| formula | space group | system | functional | remark | result |
|---|---|---|---|---|---|
| thermal ALD of HfN on Hf/N-terminated HfN(100) from HfCpCl3, then (CH3)2NNH2 | - | doses: 10 Pa for 2 s then 100 Pa for 10 s, with 5 s purges | a mean-field microkinetic model on optB88-vdW//rev-vdW-DF2 (worse than guessing on published processes) | this model missed its lab check; the model lacks some of a nitride's states, so a lack of growth may be false; growth from the precursor alone may be false; the model has no sink for the precursor's carbon, so any that stays limits growth; saturation is unsure, as dense layers rebuild the surface; no growth of HfN; that may be false, as this functional puts deposition too far uphill | net growth per cycle (GPC) of Hf at 100 °C 0.00 atoms/nm²; net growth per cycle (GPC) of N at 100 °C 0.00 atoms/nm²; net growth per cycle (GPC) of Hf at 200 °C 0.00 atoms/nm²; net growth per cycle (GPC) of N at 200 °C 0.00 atoms/nm² |
| Ge4Se3S | P-1 | Ta on Ge's site, an ordered alloy, on the 2i site with 1 S + 2 Se neighbours at a mean 2.53 Å | DD-RSH-CAM | - | 0–0 transition energy for hole capture starting from charge state 0 0.72 eV; relaxation energy E_rel (hole capture, initial charge 0) 0.24 eV; average phonon energy for hole capture in charge state 0 16 meV; classical hole capture barrier from the configuration coordinate diagram (initial charge 0) 0.24 eV; photoluminescence peak energy for radiative recombination of a valence-band hole with the defect in charge state 0 0.48 eV; full width at half maximum of the emission band at 300 K for hole capture at charge 0 0.27 eV |
| 2H-WSe2 | P63/mmc | Cl on Se's site next to a vacancy of Se, 2H polytype, at the measured lattice, charge +1, C3v symmetry, atom: the defect's Cl, with 3 W as neighbours | r2SCAN | - | largest principal self-force constant with all other atoms frozen 11.0 eV/Å²; middle eigenvalue of the on-site force-constant matrix with all other atoms held fixed 10.3 eV/Å²; minimum principal value of the onsite force-constant tensor Φii (all other atoms clamped) 10.2 eV/Å² |
| HI adsorbed on Al-terminated θ-CuAl2(001) precovered with 19.2 H per nm² | - | 1.46 nm² cell | r2SCAN+rVV10//rev-vdW-DF2 | the same calculation in rev-vdW-DF2 missed its lab check on clean surfaces; the surface itself rearranges; an adsorbed state may be short-lived | E_ads − E_ads(clean surface), positive if weaker 0.06 eV |
| quartz (silica) | P3221 | nearest-neighbor Sn(Si)–Na(i) pair, global-minimum configuration found for each charge state | HSE06 | depends on the cell's size; not checked against measurements | relaxation volume of the defect with charge 0 43.0 Å^3 |
| metal-ferroelectric-metal stack of (001)-oriented P4mm PbZr0.5Ti0.5O3 and Cr(001) electrodes at zero bias | - | 16 cation planes thick, ending in (Zr,Ti)O2 below and PbO above, ordered alloy, bcc Cr strained to fit the film, abrupt single-domain model, at the top electrode | r2SCAN+rVV10 | this method missed its lab check; sensitive to spin; carriers spilled into the film in r2SCAN+rVV10, so barriers and fields reflect a pinned band edge, not the interface; includes any change in the interface's bonding | effective charge-screening length l_eff -0.011 Å |
| amorphous GaZnO_x (Ga/Zn = 2/1) | - | O atom (bonded to 2 Ga and 1 Zn at 1.83 to 1.98 Å), sample 4, generated by quenching, no defect introduced | r2SCAN with semicore states | such values missed their lab check; a learned potential made the glass | ¹⁷O C_Q 4.92 MHz |
| gallium nitride | - | Pd(Ga), charge 0, spin 3/2, about C3v symmetry, nucleus: Ga with 4 N at 1.93 to 1.95 Å, 3.21 Å from the atom with the most spin, mean of 6 alike | HSE06 | the isotropic part lacks core polarization | principal value of A(⁶⁹Ga) closest to zero -7.55 MHz; ⁶⁹Ga principal hyperfine coupling constant (second largest in magnitude) -8.52 MHz; ⁶⁹Ga A-tensor eigenvalue of largest magnitude -10.0 MHz |
| surface reaction NH2NH_ads → NH2_ads + NH_ads over Pt(111) | - | - | harmonic transition-state theory on r2SCAN+rVV10//rev-vdW-DF2 | the same calculation in rev-vdW-DF2 missed its lab check on barriers | log10 of the rate constant of the forward reaction in s⁻¹ at 200 °C 4.0; log10 of the rate constant of the forward reaction in s⁻¹ at 300 °C 5.8; log10 of the rate constant of the forward reaction in s⁻¹ at 400 °C 7.1; common logarithm of the rate constant of the back reaction in s⁻¹ per site, at 300 °C and unit coverages -2.7 |
| o-hafnium oxide | Pca21 | nearest-neighbor La(Hf)–Si(Hf) pair, charge 0, spin 1/2, about C1 symmetry, nucleus: O with 1 Si at 1.70 Å, 1 Hf at 2.23 Å and 1 La at 2.59 Å, 2.09 Å from the atom with the most spin | PBEsol on HSE06 geometries | a lower, rearranged state exists; the electron may be partly the host's own | isotropic hyperfine interaction with the oxygen-17 nucleus -60.1 MHz; ¹⁷O dipolar hyperfine coupling T (A∥ = a_iso + 2T) -50.0 MHz; CQ(¹⁷O) 5.97 MHz; spin density integrated over the atom's Voronoi cell 0.312 electrons |
| water molecule added to amorphous gallium–zinc oxide (Ga:Zn = 1:1), either intact or as two hydroxyl groups | - | at a site beside a void where it rests at charge 0 as two hydroxyls, with O bonded to Zn at 2.01 Å, Zn at 2.04 Å, Zn at 2.07 Å, and O bonded to Zn at 1.95 Å, Zn at 1.97 Å, Zn at 2.15 Å | HSE06 (relaxed in HSE06) | a learned potential made the glass; not checked against measurements, and a related check on crystals missed; one site in one model; includes a lasting rearrangement of the glass | ΔE(molecule → 2 OH) -0.85 eV |
| AlN(0001) with 0.75 ML OH and 0.25 ML H2O together capping every top Al atom | - | Cl atom (bonded to Zr; accepting an H bond from O; one of 4 alike) of intact adsorbed ZrCl4, surface coverage 1.00 nm⁻² | PBEsol ΔSCF on r2SCAN+rVV10 geometries | its lab check passed, but had no case like this; the slab has an unscreened polarization field; the surface is metastable, as it has a lower form; partly dissociated, with a bond stretched by over 18%; the slab's own field lowers the top's lines by roughly 0.55 eV against the substrate's; a bond of the surface opens | EB(Cl 2p3/2) (adsorbate-free surface E_vac = 0, calibrated to one experimental line) 202.79 eV |
| zinc blende ZnS | - | B(i) diffusion, path: the lowest for long-range travel, charge +3 | HSE06 | not checked against measurements | migration barrier 1.38 eV |
| CH3-terminated Si(111) (one CH3 per top-layer Si) | - | etch step (*Si)3Si(CH3) + HF(g) + HF(g) → (*Si)3SiF + CH4(g) + HF(g) (HF replacing CH3, with a second HF as the proton's relay), A_cell = 1.15 nm² | transition-state theory on HSE06-D3(BJ)//r2SCAN+rVV10 with a ωB97M-V cluster correction | r2SCAN+rVV10 missed its lab check on barriers; a lower path may exist | log base 10 of the per-second reaction rate constant of the adsorbed species at 25 °C -26.2; log base 10 of the per-second reaction rate constant of the adsorbed species at 250 °C -10.2; log base 10 of the per-second reaction rate constant of the adsorbed species at 600 °C -1.7 |
| InGaZnO4 (amorphous, quench rate = 270 K/ps) | - | O atom (bonded to 2 In and 1 Ga; 2.90 Å from the defect) at an O vacancy with one H 2.7 Å away (charge -1; as H on metal; the missing O was bonded to 1 In, 1 Ga and 1 Zn; the metals nearest to the vacant site are In at 1.3 Å, Ga at 1.6 Å, Zn at 2.7 Å, In at 3.1 Å and Ga at 3.4 Å) | LAK on r2SCAN geometries | such values missed their lab check; a learned potential made the glass; metals trap two of the electrons, and in HSE06 such forms are almost never as stable as charge +1 | ¹⁷O C_Q 4.08 MHz |
| 4H-silicon carbide | - | vanadium-on-silicon substitution next to a vacant carbon site, 4H polytype, charge +1, spin 1, on the hexagonal site of C and the hexagonal site of Si, about C3v symmetry, nucleus: Si with 4 C at 1.86 to 1.90 Å, 3.09 Å from the atom with the most spin, mean of 6 alike | PBEsol on HSE06 geometries | the isotropic part lacks core polarization | A_iso(²⁹Si) -13.2 MHz; anisotropic ²⁹Si hyperfine constant b (A∥ = a + 2b) -0.62 MHz |
| gaseous MgCp(OSiMe3)⁺ | - | doublet, rearranged, cation of: (cyclopentadienyl)(trimethylsiloxo)magnesium | ωB97X-D3(BJ) | - | Hirshfeld charge on Mg 0.62 e; Hirshfeld spin population on the Mg atom 0.05 |
| complex of Mn_Mo and a nearby H adatom in unsupported monolayer 2H-MoSe2 | - | - | r2SCAN+rVV10 | the same atoms are lower as another defect; such values missed their lab check | transition level ε(0/+) measured from the VBM 0.33 eV; donor ionization energy (0/+) 1.24 eV; CTL (+1/0) w.r.t. vacuum -5.25 eV; acceptor ionization energy (-/0) 1.12 eV; transition level ε(-/0) measured down from the CBM 0.45 eV; CTL (0/-1) w.r.t. vacuum -4.46 eV |
| beta-gallium oxide | - | nearest-neighbor C(O)–Ge(Ga) pair, global-minimum configuration found for each charge state | r2SCAN | not checked against measurements | minimum principal component of the elastic dipole tensor, charge state -1, Fermi level at the valence band maximum (positive for expansion) 7.1 eV; median eigenvalue of Pij for q = -1 and EF = Ev (positive = lattice expansion) 7.9 eV; elastic dipole tensor, max. principal value (q = -1, EF at VBM, > 0 for expansion) 10.9 eV |
| polar orthorhombic (Pca21) Hf0.5Zr0.5O2 with S on 6.25% of the anion sites | - | stress-free, one quasi-random Hf16Zr16O60S4 cell, uniform polarization reversal with the polar and spacer layers swapping roles | r2SCAN | the same calculation in r2SCAN+rVV10 missed its lab check; real films switch at far lower fields | intrinsic coercive field from max. dE/dP along the path, forward switching 17.0 MV/cm; backward intrinsic coercive field (maximum-slope estimate from the switching path) 7.8 MV/cm |
| carbon-doped ZrO2, monoclinic P21/c polymorph, 3.12% anion-site substitution, 3.12% of O sites vacant as compensation | - | fully relaxed Zr32C2O60 supercell | LDA | not checked against measurements | ε∞ (mean) 5.58 |
| dinickel silicide | Pnma | B(i), lowest-energy site, B coordinated by 5 Ni and 3 Si | r2SCAN | - | nearest B–Ni separation 1.88 Å; nearest B–Si separation 2.04 Å; separation of the boron atom from the closest ideal B-neighboring nickel lattice site 1.44 Å |
| gaseous Mg(OH)(hfac) | - | name: (hexafluoroacetylacetonato)(hydroxo)magnesium | binary-encounter-Bethe (BEB) theory on G0W0 levels//ωB97X-D3(BJ) | not checked against measurements | total electron ionization cross section at 100 eV 21.9 Å²; total electron ionization cross section at 200 eV 19.4 Å²; total electron ionization cross section at 500 eV 12.5 Å²; total electron ionization cross section at 1000 eV 7.86 Å² |
| amorphous InZnO_x (In/Zn = 1/3) | - | O atom (bonded to 4 Zn; 3.51 Å from the defect) at an O vacancy holding one H (charge -1; as H on metal; the missing O was bonded to 1 In and 3 Zn; nearest metals In at 1.5 Å, Zn at 1.8 Å, Zn at 1.9 Å, Zn at 2.2 Å and In at 3.3 Å) | HSE06 on r2SCAN geometries | such values missed their lab check; a learned potential made the glass; it may ionize in a larger cell; metals trap two of the electrons, and in HSE06 such forms are almost never as stable as charge +1 | ¹⁷O C_Q 1.20 MHz |
| magnesium oxide | - | nearest-neighbor Li(Mg)–Ti(Mg) pair, charge 0, spin 1/2, about Cs symmetry, nucleus: O with 1 Ti at 1.97 Å, 4 Mg at 2.08 to 2.18 Å and 1 Li at 2.24 Å, 1.97 Å from the atom with the most spin | HSE06 | - | isotropic hyperfine interaction with the oxygen-17 nucleus 2.98 MHz; ¹⁷O dipolar hyperfine coupling T (A∥ = a_iso + 2T) -0.43 MHz; CQ(¹⁷O) 0.61 MHz; EFG asymmetry (Vxx − Vyy)/Vzz 0.08; spin density integrated over the atom's Voronoi cell -0.008 electrons; s-orbital spin population in the atom's PAW sphere -0.001 electrons |
| bare (110)-oriented Mo | - | band of the rock of CH3 bonded to Mo and Si (the lower in wavenumber of 2 such; 3 modes per cell) at the reacting site before the step F* + SiMe3* → SiMe3F (earlier: SiMe3F dissociates at its bond to F), 1.1 nm² per periodic cell | rev-vdW-DF2 | such values missed their lab check in r2SCAN+rVV10 | mean harmonic wavenumber weighted by IR intensity 725 cm^-1 |
| cristobalite-like germanium diselenide | I-42d | W(i) | G₀W₀@r2SCAN + r2SCAN+rVV10 relaxation energies | a lower state may be missing; spin-orbit coupling matters here, and is left out; less sure for a partly filled d or f shell; not converged with the cell's size; not checked against measurements | transition level ε(0/+) measured from the VBM 1.39 eV; transition level ε(3-/2-) measured from the VBM 2.31 eV |
| amorphous InZnO_x (In/Zn = 1/2) | - | In atom (bonded to 6 O; 2.71 Å from the defect) at interstitial H (charge +1; as a hydroxyl; nearest metals In at 2.5 Å, In at 2.5 Å, In at 2.6 Å, In at 2.7 Å and In at 3.5 Å) | r2SCAN | not checked against measurements; a learned potential made the glass; includes a lasting rearrangement of the glass; without the cell's charged background, about 0.2 eV higher per unit of positive charge; with the core hole its sign may differ | initial-state contribution to the In 1s binding energy shift from the average over In atoms in the defect-free film 0.33 eV; In 1s BE shift (initial state only, same atom, defective minus pristine) 0.35 eV |
| reaction CH4* → CH3* + H* on Si-terminated NiSi2(111) precovered with 5.2 CH3 per nm² | - | slab cell with a surface area of 1.15 nm² | rev-vdW-DF2 | this method missed its lab check on clean surfaces' barriers | reaction barrier measured from the adsorbed reactant 1.73 eV; Ea,rev (from separately adsorbed products) 1.80 eV; apparent activation barrier, referenced to the gas-phase reactant 1.57 eV; change in transition-state energy from the clean surface, with both energies relative to the gas 0.07 eV |
| the gas-phase addition MoOCl3 + HI → Mo(OH)Cl3I | - | - | ωB97X-D3(BJ) | - | distance in the product between the formerly bonded H and I atoms 4.20 Å; Mayer bond index for the cleaved H-I bond in the product 0.00; length of the newly formed Mo–I bond in the product 2.55 Å; Mayer's bond order for the new molybdenum-iodine bond in the reaction product 1.27; length of the newly formed H–O bond in the product 0.97 Å; Mayer's bond order for the new hydrogen-oxygen bond in the reaction product 0.92 |
| bixbyite indium oxide | Ia-3 | nearest-neighbor Zr(In)–F(i) pair, charge +1, spin 1/2, on the In site with 6 O at a mean 2.19 Å, about C1 symmetry, nucleus: In with 6 O at 2.11 to 2.24 Å, 4.62 Å from the atom with the most spin | PBEsol on HSE06 geometries | a lower, rearranged state exists; the isotropic part lacks core polarization | ¹¹⁵In isotropic hyperfine constant -46.1 MHz; anisotropic ¹¹⁵In hyperfine interaction constant b (A∥ = a + 2b) 2.48 MHz |
| the reaction acac* + CH3OH* → Hacac* + CH3O* on Rh(100) | - | Hacac: acetylacetone (enol), acac: acetylacetonate | r2SCAN+rVV10//rev-vdW-DF2 | the same calculation in rev-vdW-DF2 missed its lab check; close to its periodic image, so may depend on the cell's size; a lower minimum lies just before the saddle | activation energy relative to the separately adsorbed reactants 0.01 eV |